| formula | system | method | remark | result |
|---|---|---|---|---|
| CF<sub>3</sub>C(O)CO(a) → CF<sub>3</sub>CO(a) + CO(a) on the iridium (100) surface | - | rev-vdW-DF2 | not checked against measurements | reaction energy (each species adsorbed separately) -1.57 eV |
| the sublimation 1/3 Al3(C6H18PSi2)3H6(s) → AlC6H20PSi2(g) (C6H18PSi2 has SMILES C[Si](C)(C)[P-][Si](C)(C)C) | molecular crystal, space group P63 | rev-vdW-DF2 | this method missed its lab check on differences between like compounds | change in zero-point energy on sublimation -6.7 kJ/mol |